ordered Ge0.4Si0.6 in Imm2 by LAK → calculated band gap 0.93 eV
perovskite cadmium titanate in Pnma by DFT (r2SCAN) (remark: doubtful: it includes the strain energy of another functional's geometry) → formation energy -2.55 eV/atom; vs expt.: CdTiO3 (phase not stated): formation enthalpy = -2.5513 eV/atom (298 K)